LiCaIr4Ge4 in P4/mmm, (001) surface
functional: DFT-r2SCAN
work function: 3.56 eV

YCo2B2 in I4/mmm, (105) surface, no spin
functional: DFT-r2SCAN
work function: 3.30 eV

Pd5Pt5In2 in C2/m, (311) surface
functional: DFT-r2SCAN
work function: 5.12 eV

tetragonal dimolybdenum boride(001) surface in I4/mcm
functional: DFT-r2SCAN
work function: 4.97 eV

Cd3KRh(100) surface in Imma
functional: r2SCAN+rVV10
work function: 3.48 eV

hcp magnesium(10-10) surface
functional: DFT-r2SCAN
work function: 3.68 eV
expt.: Mg (P63/mmc): work function 3.7 eV (approximate value)

CrRhTi2(001) surface in P4/mmm
functional: DFT-r2SCAN
work function: 3.92 eV

TaNb6Ga in Pm-3, (221) surface
functional: DFT-r2SCAN
work function: 3.76 eV

BTaW(111) surface in Cmcm
functional: DFT-r2SCAN
work function: 4.76 eV

VW(111) surface in Cmmm
functional: DFT-r2SCAN
work function: 4.86 eV

BiSc6Te5(10-1) surface in C2/m
functional: r2SCAN+rVV10
work function: 3.22 eV

Rh3SrZn2(10-10) surface in P6/mmm
functional: r2SCAN+rVV10
work function: 2.67 eV

Nb6Zn7(01-15) surface in R-3m
functional: DFT-r2SCAN
work function: 3.96 eV

AuReTa6(211) surface in Pm-3
functional: r2SCAN+rVV10
work function: 4.16 eV

Sc2NiSi3 in Pmmn, (110) surface, no spin
functional: DFT-r2SCAN
work function: 4.16 eV

CoSiW(112) surface in Pnma
functional: DFT-r2SCAN
work function: 4.73 eV

Bi2In2Te5(0001) surface in P-3m1
functional: r2SCAN+rVV10
work function: 4.64 eV

RuSb3Zr5(11-20) surface in P63/mcm
functional: DFT-r2SCAN
work function: 3.72 eV

Ga6PtRu5(101) surface in Immm
functional: RPBE
work function: 4.30 eV

HfPd7P2 in I4/mmm, (116) surface
functional: DFT-r2SCAN
work function: 4.90 eV

AuBaSi3Sr(010) surface in Fmmm
functional: DFT-r2SCAN
work function: 1.92 eV

OPdTi3(101) surface in I4/mcm
functional: DFT-r2SCAN
work function: 4.34 eV

Sr4Te3(01-18) surface in R-3m
functional: vdW-DF3-opt2
work function: 2.83 eV

UCrC2 in Pnma, (103) surface
functional: DFT-r2SCAN
work function: 3.71 eV

Ti7Ta8RuC16 in P-1, (1-31) surface
functional: DFT-r2SCAN
work function: 3.77 eV

C3CrNbSc2(102) surface in C2/m
functional: DFT-r2SCAN
work function: 3.50 eV

CaGe2Mn2(105) surface in I4/mmm
functional: DFT-r2SCAN
work function: 3.59 eV

HfN2Sc2(0001) surface in R-3m
functional: DFT-r2SCAN
work function: 4.52 eV

MgPd2Sn2 in Pmmn, (011) surface
functional: DFT-r2SCAN
work function: 3.91 eV

Li6Ba2Mg in C2/m, (221) surface
functional: r2SCAN+rVV10
work function: 2.86 eV

ZrAuAl2 in P4/mmm, (211) surface
functional: DFT-r2SCAN
work function: 4.01 eV

Ag5InMg4(105) surface in P4/mmm
functional: DFT-r2SCAN
work function: 4.15 eV